Simulation summary

When Na3ClI2 [P-3m1] is calculated with SevenNet-0 (machine-learned potential), the frequency of the lowest Γ-point optical mode (negative values denote imaginary frequencies) is 39.65 cm⁻¹.
We ran DFT-PBE on hexagonal WC [P-6m2] (on the lattice of WN) and found that its frequency of the lowest Γ-point optical mode (negative values denote imaginary frequencies) is 547.5 cm⁻¹.
When ordered Hg0.5Zn0.5Te [R3m] ((11-20) biaxial strain, ε_∥ = +3.6%, ε_⊥ = 0) is calculated with Stillinger-Weber (force field), the frequency of the lowest Γ-point optical mode (negative values denote imaginary frequencies) is 49.08 cm⁻¹.
We ran DFT-PBE on ordered Cs0.5Na0.5TaO3 [P4/mmm] (remark: doubtful) and found that its frequency of the lowest Γ-point optical mode (negative values denote imaginary frequencies) is -167.7 cm⁻¹.
When YScN2 [P4/mmm] (uniaxially strained by -0.8% along [110]) is calculated with DFT-PBE, the frequency of the lowest Γ-point optical mode (negative values denote imaginary frequencies) is -174.2 cm⁻¹.
We ran MACE-MPA-0 (machine-learned potential) on GaAl2AsSb2 [Imm2] (at p = 4.5 GPa) and found that its frequency of the lowest Γ-point optical mode (negative values denote imaginary frequencies) is 65.00 cm⁻¹.
We ran DFT-PBE on VWN2 [Pmm2] and found that its frequency of the lowest Γ-point optical mode (negative values denote imaginary frequencies) is 211.1 cm⁻¹.
When ordered GaP0.5As0.5 [P-4m2] ((100) biaxial strain, ε_∥ = +1%, ε_⊥ = 0) is calculated with DFT-r2SCAN, the frequency of the lowest Γ-point optical mode (negative values denote imaginary frequencies) is 75.83 cm⁻¹, the mean high-frequency relative permittivity is 10.55 and the mean long-wavelength refractive index is 3.249.
We ran rVV10 on W2MoS6 [P3m1] (under biaxial strain of -3% in the (0001) plane) and found that its frequency of the lowest Γ-point optical mode (negative values denote imaginary frequencies) is 19.94 cm⁻¹.
When SnSi6Ge7 [R3m] is calculated with GFN1-xTB (tight binding), the frequency of the lowest Γ-point optical mode (negative values denote imaginary frequencies) is 28.25 cm⁻¹.
We ran PBE+D3(BJ) on antimony telluride [R-3m] (under biaxial strain of +1% in the (0001) plane) and found that its frequency of the lowest Γ-point optical mode (negative values denote imaginary frequencies) is 52.01 cm⁻¹.
We ran GFN1-xTB (tight binding) on a sheet of NbSSe and found that its frequency of the lowest Γ-point optical mode (negative values denote imaginary frequencies) is 138.9 cm⁻¹.
We ran PET-MAD-S 1.6 (machine-learned potential) on ordered Al0.5Ga0.5N [P3m1] and found that its frequency of the lowest Γ-point optical mode (negative values denote imaginary frequencies) is 190.5 cm⁻¹.
When B20 manganese monosilicide [P213] is calculated with DFT-PBE, the frequency of the lowest Γ-point optical mode (negative values denote imaginary frequencies) is 207.9 cm⁻¹.
We ran DFT-PBEsol on YPb3 [Pm-3m] (at 10 GPa) and found that its frequency of the lowest Γ-point optical mode (negative values denote imaginary frequencies) is 85.72 cm⁻¹.
We ran DFT-PBE on SrGeO3 [R32] (at 10 GPa) and found that its frequency of the lowest Γ-point optical mode (negative values denote imaginary frequencies) is -50.54 cm⁻¹.